Calculated properties

formula & system & method & remark & harmonic wavenumber [cm^-1] \\
\hline
α-cristobalite SiO2(101) with 4.9 single silanols per nm² & band of the O-H stretch of OH bonded to Zr (the 2nd highest in wavenumber of 3 such; one mode per cell) at the reacting site before the step Zr-O-H* + HfCl4 → Zr-O-HfCl3* + HCl (earlier: ZrCl4 binds at O-H and loses Cl as HCl, then H2O replaces the grafted group's Cl with OH, releasing HCl (three times)), 1.6 nm² cell & GGA-PBEsol & such values missed their lab check in r2SCAN+rVV10 & 3742 \\